Simulation summary

ωB97X-D3(BJ) gives gaseous Si2H5Cl⁻ (doublet, anion of: chlorodisilane) a Hirshfeld charge of the SiH3 group of -0.32 e, a Hirshfeld charge of the SiH2 group of -0.25 e, a q_Hirshfeld(Cl) of -0.43 e, a SiH3 group Hirshfeld spin population of 0.29, a SiH2 group Hirshfeld spin population of 0.53 and a Hirshfeld spin population on the Cl atom of 0.18. ωB97X-D3(BJ) gives gaseous Si2H5Cl⁺ (doublet, cation of: chlorodisilane) a Hirshfeld charge of the SiH3 group of 0.47 e, a Hirshfeld charge of the SiH2 group of 0.47 e, a q_Hirshfeld(Cl) of 0.06 e, a SiH3 group Hirshfeld spin population of 0.47, a SiH2 group Hirshfeld spin population of 0.40 and a Hirshfeld spin population on the Cl atom of 0.13.